scandium indium yttrium nitride ScInYN3 (No. 164), ε_biax = +1.5% in the (0001) plane by LAK → CBM effective mass 0.46 m0
Al2BN3 (No. 186), pressurized to 4 GPa by GLLB-SC → CBM effective mass 0.38 m0
zirconium titanium oxide ZrTiO4 (No. 119), +3% [001] uniaxial strain, lateral dimensions fixed by PBE (remark: doubtful) → CBM effective mass 0.86 m0
indium gallium aluminum nitride InGaAlN3 (No. 8) by PBE+D3 → CBM effective mass 0.16 m0
alpha-quartz SiO2, ε_biax = +1% in the (0001) plane by LAK → CBM effective mass 0.49 m0; vs experiment: SiO2 (amorphous): electron mass 0.5 m_e (film, tunnelling effective mass, thermally grown thin oxide, Fowler-Nordheim tunnelling)
cesium zinc tin selenide Cs6ZnSnSe6 (No. 8), same cell size and shape as Cs6ZnSnS6 by PBEsol → CBM effective mass 0.41 m0
scandium gallium nitride ScGaN2 (No. 115), +1.5% [100] uniaxial strain by GLLB-SC → CBM effective mass 0.30 m0
FePI (Pmn21) by r2SCAN → CBM effective mass 1.91 m0
HfZrSi2O8 (No. 35) by PBE → CBM effective mass 1.99 m0
Mg3Zn3S5Se (No. 156), -2.25% [11-20] uniaxial strain, lateral dimensions fixed by r2SCAN → CBM effective mass 0.23 m0
alpha-GeTe by PW91 → CBM effective mass 0.27 m0
RbSn2Sb3O12 (No. 148) by PBEsol+D3 → CBM effective mass 0.38 m0
AlB3N3P (Pmm2) by LDA → CBM effective mass 0.46 m0
GeSi7 (Pmm2), +4.5% shear strain between [100] and [010] by r2SCAN → CBM effective mass 0.27 m0
lithium lanthanum molybdenum oxide LiLaMo2O8 (No. 82), pressurized to 2 GPa by PBE (remark: doubtful) → CBM effective mass 3.76 m0
PbSrTi2O6 (P4/mmm), at 5 GPa by WC (remark: doubtful) → CBM effective mass 0.60 m0